Computed values

| crystal | system | theory | remark | quadrupole coupling C_Q of ¹⁷O [MHz] |
|---|---|---|---|---|
| non-crystalline InGaZnO4 | O atom (bonded to 1 In, 1 Ga and 2 Zn at 1.82 to 2.43 Å), defect-free, quenched sample 3 | HSE06 on r2SCAN geometries | such values missed their lab check; a learned potential made the glass | 4.17 |